| Crystal | Space group | Method | Result | expt. |
|---|---|---|---|---|
| URuB4 | Cmmm | PBEsol | density 10.77 g/cm³; mean distance to the nearest neighbour 1.964 Å; lattice constant a 7.267 Å; lattice constant b 9.336 Å; lattice constant c 3.476 Å; mean distance from the Ru site to its 10 nearest neighbours 2.317 Å | - |
| Na2Ge2Se5 | P21/c | HSE06 | density 3.604 g/cm³; mean distance to the nearest neighbour 2.472 Å; lattice constant a 9.713 Å; lattice constant b 9.808 Å; lattice constant c 22.69 Å; β of the conventional cell 92.09 ° | Na2Ge2Se5 (orthorhombic, first modification): density = 4 g/cm³ (experimental density) |
| Hg<sub>4</sub>Cd<sub>4</sub>Se<sub>7</sub>Te | Pmm2 | PBEsol | density 6.842 g/cm³; mean distance to the nearest neighbour 2.656 Å; lattice constant a 4.367 Å; lattice constant b 8.736 Å; lattice constant c 12.29 Å; mean distance from the Hg site to its 4 nearest neighbours 2.681 Å | - |
| Al<sub>7</sub>N<sub>2</sub>P<sub>3</sub>As<sub>2</sub> | R3m | r2SCAN | density 3.026 g/cm³; mean distance to the nearest neighbour 2.184 Å; lattice constant a 3.696 Å; lattice constant c 63.96 Å; mean distance from the Al site to its first shell of neighbours 2.265 Å | - |
| silver aluminum gallium telluride Ag<sub>2</sub>AlGaTe<sub>4</sub> | Pc | HSE06 | density 5.539 g/cm³; mean distance to the nearest neighbour 2.675 Å; lattice constant a 7.552 Å; lattice constant b 9.027 Å; lattice constant c 7.554 Å; β of the conventional cell 106.7 ° | - |
| potassium niobium vanadium sulfide K<sub>2</sub>NbVS<sub>4</sub> | P-6m2 | PBEsol | density 3.873 g/cm³; mean distance to the nearest neighbour 2.592 Å; lattice constant a 3.365 Å; lattice constant c 15.31 Å; mean distance from the K site to its 6 nearest neighbours 3.050 Å | - |
| cesium silver cadmium selenide CsAgCdSe<sub>2</sub> | I-4m2 | HSE06 | density 5.707 g/cm³; mean distance to the nearest neighbour 2.958 Å; lattice constant a 4.447 Å; lattice constant c 15.04 Å; mean distance from the Se site to its 4 nearest neighbours 2.745 Å | - |
| InAuSn | I4/mmm | r2SCAN | density 10.23 g/cm³; mean distance to the nearest neighbour 2.847 Å; lattice constant a 4.183 Å; lattice constant c 15.97 Å; mean distance from the In site to its 12 nearest neighbours 3.213 Å | - |
| ZnSiO<sub>3</sub> | Amm2 | PBEsol | density 3.598 g/cm³; mean distance to the nearest neighbour 1.706 Å; lattice constant a 2.890 Å; lattice constant b 5.430 Å; lattice constant c 8.321 Å; mean distance from the Si site to its 4 nearest neighbours 1.659 Å | ZnSiO3 (ilmenite, R-3): density = 5.253 g/cm³ (X-ray density, powder X-ray diffraction) |
| RuCo<sub>4</sub>Ga<sub>3</sub> intermetallic | P4/mmm | PBEsol | density 9.814 g/cm³; mean distance to the nearest neighbour 2.474 Å; lattice constant a 2.689 Å; lattice constant c 12.77 Å; mean distance from the Ru site to its 8 nearest neighbours 2.530 Å | - |
| KGaGeO4 | I-4 | PBEsol | density 3.656 g/cm³; mean distance to the nearest neighbour 1.904 Å; lattice constant a 5.483 Å; lattice constant c 7.418 Å; mean distance from the K site to its 4 nearest neighbours 2.678 Å | - |
| tin platinum telluride SnPt<sub>3</sub>Te<sub>8</sub> | P2/m | PBEsol | density 9.362 g/cm³; mean distance to the nearest neighbour 2.720 Å | - |
| In<sub>2</sub>BAl<sub>5</sub>N<sub>8</sub> | Cm | r2SCAN | density 4.608 g/cm³; mean distance to the nearest neighbour 1.843 Å; lattice constant a 11.58 Å; lattice constant b 3.132 Å; lattice constant c 10.96 Å; β of the conventional cell 117.8 ° | - |
| NiAg<sub>8</sub> intermetallic | I4/mmm | PBEsol | density 10.69 g/cm³; mean distance to the nearest neighbour 2.770 Å; lattice constant a 8.472 Å; lattice constant c 3.990 Å; mean distance from the Ag site to its 12 nearest neighbours 2.828 Å | - |
| Ni3C | P6322 | r2SCAN | density 8.141 g/cm³; mean distance to the nearest neighbour 1.875 Å; lattice constant a 4.548 Å; lattice constant c 4.283 Å; shortest distance from Ni to another atom 1.875 Å | Ni3C (R-3c): density = 7.97 g/cm³ |
| NbIr<sub>2</sub> intermetallic | P6/mmm | r2SCAN | density 17.00 g/cm³; mean distance to the nearest neighbour 2.621 Å; lattice constant a 4.388 Å; lattice constant c 2.796 Å; mean distance from the Ir site to its 11 nearest neighbours 2.778 Å | - |